DFT (r2SCAN) run on ThRe2Al10(130) surface (Cmcm, no. 63) finished: surface energy = 1.66 J/m²
DFT (r2SCAN) run on Cu2B2SeS3(210) surface (C2, no. 5) finished: surface energy = 0.44 J/m²